First-principles data

crystal & symmetry & case & theory & remark & result & experimental value \\
\hline
MnMgSe2 & P-4m2 & external pressure of 1.5 GPa & DFT-PBEsol & - & largest local spin magnetic moment μ_spin 4.260 μ_B; magnetocrystalline anisotropy K per atom (K > 0 for an easy axis) 0.028 meV per atom; uniaxial magnetocrystalline anisotropy constant Ku (positive for easy axis) 0.183 MJ/m³; orbital magnetic moment μL of the most magnetic species 0.013 μ_B & - \\
Nb5Si3 & I4/mcm & -1.5% uniaxial strain along [100] & DFT-PBEsol & - & density of electronic states g(E) within roughly 0.4 eV on either side of the Fermi level 0.425 states/eV per atom; total energy per atom referenced to zero strain 3.934 meV per atom; tension-positive uniaxial stress -5.377 GPa & - \\
Sn3MgN & Pm-3m & - & DFT-r2SCAN & - & density of electronic states g(E) within roughly 0.2 eV on either side of the Fermi level 0.831 states/eV per atom; elastic stiffness constant C11 47.07 GPa; elastic stiffness constant C12 71.56 GPa; elastic stiffness constant C44 -7.38 GPa & - \\
Co8Ir & I4/mmm & external pressure of 8 GPa & r2SCAN-L & - & magnetization M 1.54 μB per atom & - \\
L12 TiAl3 & Pm-3m & - & DFT-HSE06 & - & theoretical Eg 0.00 eV & TiAl3 (phase not stated): band gap 0 eV (metallic, no gap) \\
C3H3N7S3 & P-1 & - & rVV10 & - & cell volume per atom 13.4 Å^3/atom & - \\
Co2Mo3Fe9 & Amm2 & - & DFT-r2SCAN & doubtful & density of electronic states g(E) within roughly 0.4 eV on either side of the Fermi level 0.614 states/eV per atom; degree of spin polarisation around EF 5.19 %; largest local spin magnetic moment μ_spin 3.071 μ_B & - \\
C4H5N3O2 & P1 & external pressure of 2 GPa & HSE12 & - & theoretical lowest direct bandgap 3.477 eV & - \\